HfF4 in amorphous form, reaction Hf* + 4 F* + C2H6(g) → Hf vacancy + HfF3(C2H5)(g) + HF(g) at a top Hf atom (originally bonded to 6 F), 1.39 nm² cell
functional: HSE06-D3(BJ)//r2SCAN+rVV10
remark: r2SCAN+rVV10 missed its lab check on which materials etch; one site of one small amorphous model
overall reaction energy, normalized per atom removed: 4.96 eV

Mo(110) with an adatom, reaction Mo* + 3 CO(g) → Mo(CO)3(g) at the added Mo atom (originally bonded to 4 Mo), 1.75 nm² cell
functional: r2SCAN+rVV10
remark: not checked against measurements
overall reaction energy, normalized per atom removed: -0.72 eV

bare amorphous HfO2, reaction Hf* + 4 Hacac(g) → Hf vacancy holding 4 H + Hf(acac)4(g) at a top Hf atom (originally bonded to 5 O), 1.19 nm² cell
functional: rev-vdW-DF2//r2SCAN+rVV10
remark: r2SCAN+rVV10 missed its lab check on which materials etch; one patch of a glass that a learned potential made
overall reaction energy, normalized per atom removed: -3.39 eV

α-PdCl2, (110) surface, reaction Pd* + 2 Cl* + Hacac(g) → Pd vacancy + PdCl(acac)(g) + HCl(g) at a top Pd atom (originally bonded to 4 Cl), 1.55 nm² cell
functional: HSE06-D3(BJ)//r2SCAN+rVV10
remark: r2SCAN+rVV10 missed its lab check on which materials etch
overall reaction energy, normalized per atom removed: 5.12 eV